ωB97M-V//r²SCAN+rVV10 gives the reaction Al* + CH3SH(g) → Al(SCH3)* + H* (on O) at a top Al atom (originally bonded to 3 O) on bare α-Al2O3(0001) (1.37 nm² cell) (remark: not checked against measurements) an energy change on ligand uptake of -1.52 eV.
r²SCAN+rVV10 gives the reaction Hf* + Hacnac(g) → Hf(acnac)* + H* (on O) (acnac = 4-iminopent-2-en-2-olate) at a top Hf atom (originally bonded to 5 O) on uncovered amorphous HfO₂ surface (1.19 nm^2 surface supercell) (remark: not checked against measurements; one patch of a glass that a learned potential made) an energy change on ligand uptake of -3.05 eV.